Computed values

a Ge dangling bond with mixed back-bonding (two Si, one Ge) near SiO2-covered relaxed Si0.5Ge0.5(001) (1.4 Å into the Si0.5Ge0.5 from interface 1) was studied in TASK (remark: one site in one model; one charge is only metastable; the same calculation in HSE06 failed its lab check on Si and SiC), where its defect transition level (+1/0) above E_V of Si0.5Ge0.5 equals -0.24 eV.

Within HISS, a vacant Si site near the interface between a pseudomorphic Si0.5Ge0.5 layer and its Si(001) substrate (3.5 Å into the Si0.5Ge0.5 from interface 1, at a site bonded to 2 Ge + 2 Si) (remark: one site in one model; the same calculation in HSE06 missed its lab check) is found to have a defect transition level (0/-1) above E_V of Si0.5Ge0.5 of 0.51 eV and a defect transition level (-1/-2) above E_V of Si0.5Ge0.5 of 0.79 eV.